Task: estimate the DFT (r2SCAN) result for Al$_4$AgNa$_3$O$_8$ (P$\bar{4}$).
Answer: magnetic moment 0.00 Bohr magnetons per atom